Calculated properties

AlLiO2(001) in #92, film thickness 9.4 Å by SevenNet-l3i5+D3(BJ) (machine-learned potential) => E_surf 1.95 J m-2
HfTaNbC3 in Imm2, (010) surface, 4.5 Å film by r2SCAN+D3(BJ) => E_surf 2.23 J m-2
NiCoGeSi(110) in #25, film thickness 6.7 Å by GGA-PBEsol (remark: doubtful: the cell's symmetry or starting geometry may have kept it from a lower structure) => E_surf 1.30 J m-2
NiTaSi(110) in #216, film thickness 9.9 Å by WC (remark: doubtful: it includes the strain energy of another functional's geometry) => E_surf 2.17 J m-2